Computed values

rhombohedral ordered CdSe₀.₅Te₀.₅ in R3m, (112̄0) slab, 8.9 Å film / HSE06@PBE / ionization energy 5.92 eV
rhombohedral PbCdSTe in R3m, (112̄0) slab, 4.3 Å film / HSE06@PBE / ionization energy 5.74 eV
monoclinic BiSbSeTe₂ in Pm, free-standing 2D crystal, 1 layer / DFT-LDA (remark: doubtful) / ionization energy 5.23 eV
orthorhombic WTiO₄ in Imm2, (100) slab, 4.0 Å film / GGA-PBEsol / ionization energy 4.48 eV
InGaAsSb in P3m1, (11-20) surface, 6.4 Å film / GGA-PBEsol / ionization energy 4.95 eV
YSc2In3N6 in C2/m, (100) surface, 13.9 Å film / GGA-PBEsol / ionization energy 4.40 eV
monoclinic MoSTe in Cm, free-standing 2D crystal, 3 layers / HSE06@PBE (remark: doubtful) / ionization energy 5.48 eV
tetragonal K₄OI₂ in I4/mmm, (100) slab, 10.7 Å film / GGA-PBE / ionization energy 3.08 eV
α-LiAlO₂ in R3̄m, (112̄0) slab, 8.5 Å film / GGA-PBE / ionization energy 5.88 eV
rutile MgF2 in P42/mnm, (001) surface, 6.2 Å film / WC / ionization energy 8.31 eV
monoclinic ordered SnSe₁.₂₅S₀.₇₅ in Cm, free-standing 2D crystal, 2 layers / PBE+D3(BJ) (remark: doubtful) / ionization energy 6.07 eV
monoclinic In₃Ga₃Se₂Te₄ in Cm, free-standing 2D crystal, 2 layers / DFT-LDA (remark: doubtful) / ionization energy 5.21 eV
orthorhombic AgCuS in Cmcm, (010) slab, 13.4 Å film / DFT-LDA / ionization energy 5.01 eV
BiAsSe2Te in R3m, sheet, 1 layer / HSE06@PBE (remark: doubtful) / ionization energy 6.01 eV
orthorhombic TiSiO₄ in Cmmm, (010) slab, 6.4 Å film / GGA-PBE / ionization energy 7.72 eV
rhombohedral Cd₂Mn₃Te₅ in R3m, (112̄0) slab, 4.5 Å film / GGA-PBEsol (remark: not the ground state) / ionization energy 4.60 eV
hexagonal ordered Ge₀.₇₅Si₀.₂₅ in P6₃mc, (101̄0) slab, 3.4 Å film, hydrogen-capped / PBE+D3(BJ) / ionization energy 4.84 eV
BiSbTe3 in P21/m, sheet, 1 layer / DFT-LDA / ionization energy 5.40 eV
Sr2HfTiO6 in I4/m, (100) surface, 5.6 Å film / PBE+U / ionization energy 4.99 eV
AuLiTe4 in P2/c, (010) surface, 4.4 Å film / PBE+D3(BJ) / ionization energy 4.94 eV
rhombohedral GeBiSbS₄ in R3m, free-standing 2D crystal, 2 layers / GGA-PBEsol (remark: doubtful) / ionization energy 5.63 eV
alpha-quartz GeO2 in P3221, (0001) surface, 7.7 Å film / PBE0@PBE / ionization energy 10.02 eV
monoclinic InAl₃AsBi₃ in Cm, (010) slab, 11.1 Å film / HSE / ionization energy 4.73 eV
GeSnSSe in R3m, (11-20) surface, 4.0 Å film / GGA-PBEsol / ionization energy 4.86 eV